Computed values

sinoite (disilicon dinitride oxide), Al_Si–Va_N
functional: DFT (r2SCAN)
remark: Al_Si–v_N can rearrange into a lower defect; v_N(0) can rearrange into a lower defect; v_N can rearrange into a lower defect
Eb for Al_Si[-] + Va_N[0] → (Al_Si-Va_N)[-] (positive if bound): 0.52 eV

triclinic CaMn(HAsO4)2·2H2O (P-1)
functional: r2SCAN+U+rVV10
monolayer electron affinity: 2.21 eV
single-layer thickness (outermost atoms, center to center): 7.66 Å
center-to-center distance between adjacent layers in the bulk: 7.45 Å
minimum interlayer atom–atom distance: 1.56 Å

trigonal BaGeO6Te (P312), point defect Te_i
functional: r2SCAN with HSE06 band edges
E(4+/3+) - E_VBM: 1.64 eV
E_CBM - E(4+/3+): 3.39 eV
E(3+/2+) - E_VBM: 2.02 eV
E_CBM - E(3+/2+): 3.01 eV
E(2+/+) - E_VBM: 2.45 eV
E_CBM - E(2+/+): 2.58 eV

C14 MgCo2 (P63/mmc), (0001) surface, ending in Co over Mg
functional: DFT (r2SCAN)
work function φ: 3.53 eV

tetragonal GaN4PZn2 (I-4), point defect N_Ga
functional: r2SCAN with HSE06 band edges
0–0 transition energy for hole capture starting from charge state -1: 2.30 eV
reorganization energy for hole capture by the q = -1 defect: 0.72 eV
mean phonon energy of the q → q + 1 hole-capture transition with q = -1: 65 meV
classical hole capture barrier (q = -1): 0.87 eV
PL band maximum ħω_max for radiative capture of a VBM hole in charge state -1: 1.58 eV
emission linewidth at 300 K for hole capture by the -1 charge state: 0.55 eV

triclinic Mg4N4V(010) surface (P-1), top layer Mg, then Mg and 2 N, from the bulk band edges
functional: hybrid DFT (HSE06)
VBM depth below vacuum: 4.53 eV

Y3ScO6 (R-3), O migration by the vacancy mechanism, charge: -2, path: the easiest
functional: HSE06 on a learned potential's paths
diffusion energy barrier: 0.82 eV

Hf2Pd2InBi (I-42d), (001) surface, ending in half a plane of Pd over Hf2InBi, from the bulk band edges
functional: hybrid DFT (HSE06)
VBM depth below vacuum: 4.19 eV